Computed values

crystal & symmetry & system & functional & remark & result \\
\hline
reaction W(CO)4(OH2)(g) + e⁻ → W(CO)3(OH2)(g) + CO⁺(g) + 2e⁻ & - & - & r²SCAN-D4//ωB97X-D3(BJ) & not checked against measurements & thermochemical onset at 0 K 15.92 eV \\
isolated slab with 6 metal-atom layers built from bulk ferroelectric Pca21 Hf0.5Zr0.5O2 in the (100) orientation & - & polar axis c, Hf and Zr in alternate planes, with 2 × (O added as a peroxide) on each face per 26 Å² cell & r²SCAN+rVV10 & not checked against measurements & interlayer spacing between cation layers 1 and 2 (numbered from the positively polarized surface) 2.626 angstrom; interlayer spacing between cation layers 2 and 3 (numbered from the positively polarized surface) 2.640 angstrom; interlayer spacing between cation layers 3 and 4 (numbered from the positively polarized surface) 2.635 angstrom; interlayer spacing between cation layers 4 and 5 (numbered from the positively polarized surface) 2.639 angstrom; interlayer spacing between cation layers 5 and 6 (numbered from the positively polarized surface) 2.637 angstrom \\
initially bare rutile TiO2(110) surface at HBr coverage of 1.7 nm⁻² & - & 1.15 nm² cell & r²SCAN+rVV10 & sensitive to the slab's thickness & ⟨q_Bader⟩ before modification, surface Ti sites taking up 1 added Br 2.33 e; mean net atomic charge (Bader) after modification, surface Ti with 1 added Br neighbours 2.30 e; mean Ti–O back-bond length before modification, for back bonds that stay intact, surface Ti bonded to 1 of the added Br 1.911 angstrom; average length of the unbroken Ti–O back bonds after surface modification, for surface Ti atoms with 1 added Br attached 1.989 angstrom \\
cubic GaHfNi2 & Fm-3m & r2SCAN structure & r²SCAN + SOC + Boltzmann transport with a constant relaxation time & the same calculation in r2SCAN missed its lab check on Hall coefficients for a constant mean free path; the mean Hall coefficient's sign depends on the scattering that is assumed & low-field Hall coefficient R0 at T = 295 K 0.193 ×10⁻¹⁰ m³/C \\
α-cristobalite SiO2(101) with 4.9 NH2 per nm² & - & band of the Si-N stretch of NH2 bonded to Hf and Si (mixed with the motion of the slab's own bonds; one mode per cell) at the reacting site after the step N-H* + Hf(NEtMe)4 → N-Hf(NEtMe)3* + HNEtMe, 1.6 nm² cell & DFT (PBEsol) & not checked against measurements; one of several forms of this termination; the product may have lower forms; less sure, as it couples to atoms that were held; rough, from few k-points & in-plane infrared intensity Ix + Iy per cell 180 km/mol \\
CH4 on Rh(111) with 6.0 preadsorbed CH3 per nm² & - & 1.01 nm² cell & rev-vdW-DF2 & the search may have missed a lower arrangement of the layer & d_C–H of the adsorbed species 1.10 angstrom \\
hexagonal ZnO (zinc monoxide) & P6_3mc & Be substituting for Zn at the I2 intrinsic stacking fault on (0001), charge 0 & PBEsol on r²SCAN geometries & not checked against measurements & E_seg at the site nearest the fault plane, negative for binding 0.018 eV; segregation energy at the lowest-energy site near the fault (negative = bound) 0.000 eV \\
InCl3 adsorbed on bare CoSi2(111), ending in a Si-Co-Si trilayer & - & coverage 0.91 per nm², intact & rev-vdW-DF2 & not checked against measurements; counts from the monomer, though the vapour can be largely dimers; at best metastable, as a reacted form is lower in r2SCAN+rVV10 & adsorption energy, defined as E(adsorbate/surface) − E(surface) − E(free adsorbate) -2.35 eV \\
gas-phase negative ion formation via e⁻ + AuCl2 → AuCl⁻ + Cl & - & - & ωB97M-V//ωB97X-D3(BJ) & not checked against measurements & thermochemical onset at 0 K 0.33 eV \\
otherwise uncovered silicon (001) surface with 2×1 periodicity & - & reaction SiHCl2* → SiCl2* + H* (decomposition of an adsorbed fragment; the group's H moves to a surface Si atom that is three or more bonds from its site, and its Si atom bonds to a surface Si atom that is two bonds from its site) at the two atoms of one dimer (Si-SiHCl2 and Si-H), 2.36 nm² cell & HSE06-D3(BJ)//r²SCAN+rVV10 & not checked against measurements & E_rxn -0.91 eV \\
one Hf-for-Si substitution 1.4 Å deep in NiSi2(111) with Si termination & - & - & rev-vdW-DF2 & - & height of the hafnium atom over the uppermost atoms of the pristine surface -1.34 angstrom; distance of Hf from the ideal lattice position 0.10 angstrom; distance between Hf and the closest Ni atom 2.42 angstrom; distance between Hf and the closest Si atom 2.69 angstrom; Bader net atomic charge Q(Hf) 1.38 e; largest atomic displacement in the host lattice 0.20 angstrom \\
c-boron monophosphide & - & tantalum-on-boron substitution, charge +2, Ta relaxed off the site, no free-carrier scattering, 1e20 defects/cm³ & PBEsol (partly with r²SCAN force constants) + T-matrix and Boltzmann transport & the same calculation in r2SCAN missed its lab check on dopants that give free carriers; from a small supercell, whose images affect the defect strongly & average phonon-defect scattering rate at 1.5 THz due to the mass difference only 1.6 ns⁻¹; average phonon-defect scattering rate at 2 THz due to the mass difference only 7.5 ns⁻¹; average phonon-defect scattering rate at 3 THz due to the mass difference only 200 ns⁻¹; average phonon-defect scattering rate at 4 THz due to the mass difference only 500 ns⁻¹; average phonon-defect scattering rate at 6 THz due to the mass difference only 67 ns⁻¹; average phonon-defect scattering rate at 8 THz due to the mass difference only 66 ns⁻¹ \\
amorphous InGaZnO4 of low density (5.24 g/cm³) & - & In atom (neighbours O at 2.16, 2.21, 2.30, 2.30 and 2.46 Å; nearest metal Zn at 3.11 Å; 2.21 Å from the defect) with the most spin in its sphere at an O vacancy (charge +1; the missing O was bonded to 1 In and 2 Zn; nearest metals Zn at 2.1 Å, Zn at 2.2 Å, In at 2.2 Å, Zn at 3.5 Å and In at 5.0 Å) & HSE06 on r²SCAN geometries & a learned potential made the glass; this form is never the stable one in HSE06 & integrated s spin density within the atom's PAW sphere 0.151 electrons; atomic p spin population (PAW sphere) 0.056 electrons; spin-up minus spin-down d occupation in the atom's PAW sphere 0.006 electrons \\
single gas-phase pair of neutral P and In atoms & - & lowest electronic state found, relative to the separate atoms & scalar-relativistic r²SCAN & not checked against measurements & interaction potential at an internuclear distance of 2 Å -0.403 eV; interaction potential at an internuclear distance of 2.2 Å -1.573 eV \\
near-interfacial V_O defect containing 2 added F atoms, a-HfO2 on a-InGaZn4O7 & - & 1.8 Å into the amorphous InGaZn4O7 from interface 1 & DFT (r2SCAN) & one site in one model; a lower structure may be missing; not checked against measurements & Eb relative to 2 free F atoms (positive if bound), EF at the VBM of a-InGaZn4O7 5.31 eV; binding energy against dissociation into 2 free F atoms (positive = bound), at EF = EV + Eg/2 of amorphous InGaZn4O7 6.63 eV; energy required to remove 2 F as free atoms, with EF at the CBM of amorphous InGaZn4O7 7.95 eV \\
gas-phase dissociative ionization e⁻ + Ir(EtCp)(CO)2 → Ir(EtCp)(CO)⁺ + CO + 2 e⁻ & - & - & r²SCAN-D4//ωB97X-D3(BJ) & not checked against measurements & thermochemical onset at 0 K 9.92 eV \\